Computed values

MoCo2B4 (Immm) was studied in r²SCAN, where its electron-phonon coupling parameter equals 0.181 and its electron mean free path at room temperature equals 14.65 nm.
Within HSE06, TiWInC (P63mc) (remark: without LO-TO splitting) is found to have a maximum zone-center phonon frequency (no LO-TO splitting) of 697 1/cm.
Within B1WC, BC8 Si (-2.4% (001) biaxial strain) is found to have a strain energy per atom of 15.35 meV atom⁻¹ and a mean in-plane stress (negative in compression) of -5.783 GPa.
InGa2Al3As4Sb2 (Cm) (uniaxially strained by +1.5% along [100]) was studied in r²SCAN, where its cell volume per atom equals 26.0 A^3/atom.
Within DSH, Cu2Al2SO3 (Pm) is found to have a computed band-gap energy of 1.41 eV.
Pb2CdTeO6 (Fm-3m) was studied in MACE-MPA-0 (machine-learned potential), where its lowest zone-center optical phonon frequency (negative if imaginary) equals -189.4 1/cm.
Within PBEsol, Zr2Pt2GeC (R3m) is found to have an electron effective mass m* of 0.14 m_0.
Co2NiAl (P4/mmm) was studied in HSE06 (remark: without LO-TO splitting), where its maximum zone-center phonon frequency (no LO-TO splitting) equals 337 1/cm.
Sr2Ge (Fm-3m) (uniaxially strained by -0.5% along [111]) was studied in LDA, where its strain energy per atom equals 0.150 meV atom⁻¹ and its uniaxial tensile stress (negative in compression) equals -0.186 GPa.
AuCd-type MoPt ((010) biaxial strain, ε∥ = -2.4%, ε⊥ = 0) was studied in r²SCAN (remark: without LO-TO splitting), where its maximum zone-center phonon frequency (no LO-TO splitting) equals 251 1/cm.
VPd (P4/mmm) was studied in HISS+SOC, where its computed band-gap energy equals 0.00 eV.
Within mBEEF, RuPt2RhAl2 (P-4m2) is found to have a heat of formation of -0.24 eV atom⁻¹.
Within r²SCAN+D3(BJ)-ATM, Au4H4SeS3 (Cm) (-0.8% biaxial strain in the (100) plane) is found to have a cell volume per atom of 18.8 A^3/atom.
Ti2Sn3S7Se3 (P3m1) (uniaxially strained by +0.75% along [11-20]) was studied in PET-OMAD-S+D3(BJ) (machine-learned potential) (remark: doubtful; without LO-TO splitting), where its maximum zone-center phonon frequency (no LO-TO splitting) equals 366 1/cm.
CuGa3As2Se2 (P-4m2) was studied in r²SCAN, where its lattice constant a equals 3.977 Å, its unit cell dimension c equals 11.28 Å, its mass density equals 5.403 g cm⁻³ and its mean distance to the closest neighbouring atom equals 2.427 Å.
Within r²SCAN, CdZn3Se3Te (R3m) (on the lattice of MgZn3Se3Te) (remark: without LO-TO splitting) is found to have a maximum zone-center phonon frequency (no LO-TO splitting) of 240 1/cm.